Hf4TiN5 (R-3m, No. 166) | DFT (r2SCAN) | shear modulus: 171 GPa | tensile modulus: 426 GPa
BeZnAl2As2Te2 (001) surface (P-421m, No. 113) | DFT (r2SCAN) | surface energy γ: 0.56 J m-2
MgZnAs4 (F222, No. 22) | DFT (r2SCAN) | shear modulus: 25 GPa | tensile modulus: 64 GPa
BaSrAlTaO6 (P4/nmm, No. 129) | DFT (r2SCAN) | net magnetization: 0.00 μB per atom